Task: estimate the rSCAN result for ordered Rb₀.₅K₀.₅AuC₂ (I4/mmm, #139) (remark: doubtful: it includes the strain energy of another functional's geometry).
Answer: mixing enthalpy with respect to P4/mmm KAuC₂ and P4/mmm RbAuC₂ 4.927 meV atom⁻¹